{"formula": "ScBi3S6 (010) surface", "sg": "P21/m, #11", "case": "7.7 Å thick", "xc": "optPBE-vdW", "calculated electronic band gap [eV]": 1.31}
{"formula": "Ti2Ag", "sg": "I4/mmm, #139", "case": "Fe incorporated on the Ag sublattice, 1/9 substitution", "xc": "DFT (PBEsol)", "D(E) averaged from about 0.4 eV below to about 0.4 eV above E_F [states/eV per atom]": 0.748, "spin polarization near E_F [%]": -4.02, "net spin magnetic moment per cell [μ_B]": 0.810, "highest spin moment of any atom [μ_B]": 1.283}
{"formula": "CaCu3O4", "sg": "Pm-3n, #223", "case": "neutral Ca monovacancy, cell size N_atoms = 32", "xc": "r2SCAN+rVV10", "D(E) averaged from about 0.4 eV below to about 0.4 eV above E_F [states/eV per atom]": 0.399}
{"formula": "CaPt2In", "sg": "P63/mmc", "case": "Cd substituting for Ca, 1 in 8", "xc": "hybrid DFT (HSE06)", "D(E) averaged from about 0.4 eV below to about 0.4 eV above E_F [states/eV per atom]": 0.333}
{"formula": "Zr2Nb5C3", "sg": "R-3m, #166", "case": "neutral Zr monovacancy, cell size N_atoms = 40", "xc": "r2SCAN+D3(BJ)-ATM", "D(E) averaged from about 0.4 eV below to about 0.4 eV above E_F [states/eV per atom]": 0.680}
{"formula": "MgMnP (100) surface", "sg": "P4/nmm, #129", "case": "9.3 Å thick", "xc": "optB86b-vdW", "remark": "doubtful: it includes the strain energy of another functional's geometry", "surface energy γ [J/m2]": 1.64}
{"formula": "Pt2Zn3Sn2", "sg": "P63/mmc, #194", "xc": "DFT (r2SCAN)", "a-axis lattice constant [angstrom]": 4.333, "c-axis lattice parameter [angstrom]": 15.62}
{"formula": "CaNi5Al7", "sg": "Imm2, #44", "xc": "HSE03", "D(E) averaged from about 0.4 eV below to about 0.4 eV above E_F [states/eV per atom]": 0.355}
{"formula": "Mo5RhAl2", "sg": "P-4m2", "xc": "DFT (r2SCAN)", "D(E) averaged from about 0.4 eV below to about 0.4 eV above E_F [states/eV per atom]": 0.652}
{"formula": "Ag3InTiSe4", "sg": "P-43m, #215", "case": "neutral Ag monovacancy, cell size N_atoms = 36", "xc": "DFT (r2SCAN)", "average nearest-neighbor outward relaxation at the defect site [angstrom]": -0.113, "largest atomic shift in the host crystal [angstrom]": 0.115}
{"formula": "Nb4GeC2Sb", "sg": "P-6m2, #187", "case": "neutral Sb interstitial, vs. pure elements, 32 atoms/cell", "xc": "r2SCAN+SOC", "remark": "doubtful: it includes the strain energy of another functional's geometry", "energy of formation [eV]": 3.92}
{"formula": "RbSbS2", "sg": "P-1, #2", "case": "As incorporated on the S sublattice (site 3 of 4), 1/16 substitution", "xc": "DD-RSH-CAM", "remark": "doubtful", "calculated largest gap near E_F [eV]": 1.638}